{"compound": "YRe2SiC", "space_group": "Cmcm, No. 63", "method": "DFT-PBEsol", "formation enthalpy [eV/atom]": -0.48}
{"compound": "titanium niobium silicide (TiNbSi4)", "space_group": "Amm2, No. 38", "method": "PET-OMat-S (machine-learned potential)", "formation enthalpy [eV/atom]": -0.50}
{"compound": "tungsten molybdenum oxide (WMoO6)", "space_group": "P21, No. 4", "method": "DFT (LDA)", "remark": "doubtful: it includes the strain energy of another functional's geometry", "formation enthalpy [eV/atom]": -2.35}
{"compound": "ScInN2", "space_group": "C2/m", "method": "DFT (r2SCAN)", "remark": "doubtful: it includes the strain energy of another functional's geometry", "formation enthalpy [eV/atom]": -1.04}
{"compound": "W2Se3Te", "space_group": "P3m1", "system": "P3m1 order with 15% unlike pairs", "method": "rev-vdW-DF2", "formation enthalpy [eV/atom]": -0.40}
{"compound": "MgZnO2", "space_group": "P3m1", "method": "PBE+D3(BJ)", "remark": "doubtful: it includes the strain energy of another functional's geometry", "formation enthalpy [eV/atom]": -2.07}
{"compound": "Ti3Mo3C4Si2", "space_group": "P3m1", "method": "AM05", "formation enthalpy [eV/atom]": -0.57}
{"compound": "gallium scandium indium nitride (GaSc2InN4)", "space_group": "P4/mmm, No. 123", "method": "DFT-PBEsol", "formation enthalpy [eV/atom]": -0.95}
{"compound": "In2GaAlP4", "space_group": "P3m1", "method": "r2SCAN+D3(BJ)", "remark": "doubtful: it includes the strain energy of another functional's geometry", "formation enthalpy [eV/atom]": -0.44}
{"compound": "W2CTa", "space_group": "R-3m, No. 166", "method": "DFT-PBEsol", "formation enthalpy [eV/atom]": 0.00}
{"compound": "LiYTa", "space_group": "P63/mmc", "method": "DFT-PBE", "formation enthalpy [eV/atom]": 0.44}
{"compound": "zirconium ruthenium platinum silicide (Zr4RuPt3Si4)", "space_group": "Pm, No. 6", "method": "DFT-PBE", "formation enthalpy [eV/atom]": -1.11}
{"compound": "GeSi2C2Sn", "space_group": "P3m1, No. 156", "method": "DFT-PBE", "formation enthalpy [eV/atom]": 0.41}
{"compound": "HfSiC2", "space_group": "P3m1", "method": "MACE-MPA-0 (machine-learned potential)", "formation enthalpy [eV/atom]": -0.14}
{"compound": "gallium indium nitride (GaInN2)", "space_group": "R-3m, No. 166", "method": "MACE-MPA-0 (machine-learned potential)", "formation enthalpy [eV/atom]": 0.15}
{"compound": "InY3Al2N6", "space_group": "P3m1", "method": "BLYP", "remark": "doubtful: it includes the strain energy of another functional's geometry", "formation enthalpy [eV/atom]": -1.11}
{"compound": "iron magnesium sulfide (FeMg3S8)", "space_group": "R-3, No. 148", "method": "WC", "remark": "doubtful: it includes the strain energy of another functional's geometry", "formation enthalpy [eV/atom]": -0.84}
{"compound": "AlB2N3", "space_group": "P63/mcm, No. 193", "method": "DFT (LDA)", "remark": "doubtful: it includes the strain energy of another functional's geometry", "formation enthalpy [eV/atom]": -1.29}
{"compound": "gallium lead telluride (GaPbTe)", "space_group": "R-3m, No. 166", "method": "rev-vdW-DF2", "formation enthalpy [eV/atom]": -0.02}
{"compound": "lanthanum iron titanium sulfide (La2FeTiS6)", "space_group": "Fm-3m, No. 225", "method": "DFT (r2SCAN)", "formation enthalpy [eV/atom]": -1.58}
{"compound": "AuB3P3", "space_group": "Pm, No. 6", "method": "PET-OMAD-S (machine-learned potential)", "formation enthalpy [eV/atom]": 0.19}
{"compound": "yttrium indium gallium oxide (YIn2GaO6)", "space_group": "R3, No. 146", "method": "MACE-MPA-0 (machine-learned potential)", "formation enthalpy [eV/atom]": -2.24}
{"compound": "WMoS3O", "space_group": "P1", "method": "TPSS", "remark": "doubtful: it includes the strain energy of another functional's geometry", "formation enthalpy [eV/atom]": -0.73}
{"compound": "lead ruthenium oxide (PbRuO3)", "space_group": "I4/mcm, No. 140", "method": "SevenNet-l3i5 (machine-learned potential)", "formation enthalpy [eV/atom]": -0.92}